## sphene (calcium titanium silicate) in C2/c, #15
HSE06 results
calculated largest Eg near the Fermi energy: 4.663 eV
calculated highest occupied to lowest unoccupied eigenvalue gap: 4.663 eV

## MoS2Se2Ta in P-6m2, #187, As_Se defect, 1 of 8 replaced
rev-vdW-DF2 results
remark: doubtful
mean density of states in a window of roughly ±0.4 eV centred on EF: 0.531 states/eV per atom

## C6NbTa5 in P2/m, #10, Hf_Ta defect (site 3 of 3), 1 of 10 replaced
SCAN results
mean density of states in a window of roughly ±0.4 eV centred on EF: 0.294 states/eV per atom

## B1 cadmium oxide, (0 0 1)-oriented surface, 21.5 Å thin film
AM05 results
work function: 4.98 eV

## MnP-type cobalt monophosphide
LDA results
mean density of states in a window of roughly ±0.2 eV centred on EF: 0.545 states/eV per atom

## MgNaP in Cmc21, #36
GGA-PBEsol results
remark: doubtful
ε(0): 11.2

## ordered In0.75Ga0.25Se0.75S0.25 in P3m1, #156, Ge_In defect (site 2 of 3), 1 of 12 replaced
LDA results
remark: doubtful: the moment doesn't fit the electron count, so bands are partly filled on this k-mesh
calculated highest occupied to lowest unoccupied eigenvalue gap: 0.000 eV

## CuIn2O4 in I41/amd, #141, neutral Vac_Cu defect, simulation box of 28 atoms
HSE06 results
total spin magnetic moment of the cell: 5 μB
maximum spin magnetic moment on a single atom: 0.991 μB

## ordered W0.5Mo0.5S2 in R3m, #160, Sb_S defect (site 4 of 4), 1 of 16 replaced
vdW-DF-cx results
remark: doubtful: the moment doesn't fit the electron count, so bands are partly filled on this k-mesh
total spin magnetic moment of the cell: 0.639 μB
maximum spin magnetic moment on a single atom: 0.145 μB

## ordered Hf0.5Zr0.5Cl4 in P2, #3
LDA results
remark: doubtful: it includes the strain energy of another functional's geometry
E_form: -2.02 eV per atom

## Al3SiSnY2 in Cm, #8
GGA-PBEsol results
lowest zone-center optical phonon frequency (negative if imaginary): 103.1 cm^-1

## thallium arsenic selenide in R3m, #160, (11-20)-oriented surface, 14.7 Å thin film
PET-MAD-S 1.6 (machine-learned potential) results
surface energy γ: 0.24 J m-2